Cu2GaBTe4 [I-4, #82]
functional: PET-MAD-S 1.6 (machine-learned potential)
volume per atom: 24.5 A^3/atom

CaV2O6 [C2/m, #12], -1% uniaxial strain along [001]
functional: DFT (PBEsol)
remark: doubtful: two programs disagree under PBEsol
volume per atom: 15.2 A^3/atom

AuSbF6 [R-3]
functional: SevenNet-l3i5 (machine-learned potential)
volume per atom: 17.3 A^3/atom

Zn5Cu4 [I4/mmm], at 4 GPa
functional: r2SCAN meta-GGA
volume per atom: 12.3 A^3/atom

PbCdSn2Se4 [P2/m], -1.5% uniaxial strain along [100]
functional: HISS
volume per atom: 26.3 A^3/atom

Zr2TiTe6 [P-3m1, #164]
functional: BEEF-vdW
volume per atom: 30.7 A^3/atom

B3P2Sb [Imm2, #44]
functional: DFT (PBEsol)
volume per atom: 13.3 A^3/atom

TiWCAs [P-6m2, #187]
functional: r²SCAN-L
volume per atom: 13.3 A^3/atom

BaMgCu2 [R3m]
functional: HSE06 hybrid DFT
volume per atom: 26.0 A^3/atom

ZrNi6Al [P4/mmm, #123], -1.5% biaxial strain in the (110) plane
functional: MACE-MPA-0 (machine-learned potential)
volume per atom: 12.1 A^3/atom

Mo2Al [Cmcm, #63]
functional: r²SCAN+D3(BJ)
volume per atom: 15.2 A^3/atom

FeCu5Pt2 [I4/mmm]
functional: EAM (force field)
remark: not the ground state
volume per atom: 11.9 A^3/atom